Formula	Space group	Case	Theory	Adsorption energy of whole NH3 in r2SCAN [eV]
LaZr3C2N2	R-3m	(01-18) surface	r²SCAN	-0.73
(010) Sr₂Ca₃C₃P₂ surface	Pnma	-	r²SCAN	-1.18
(100) intermetallic HoNi₄Tl surface	F4̄3m	-	r²SCAN	-1.05
(010) HfNb₈WC₈H₂ surface	Cm	-	r²SCAN	-1.06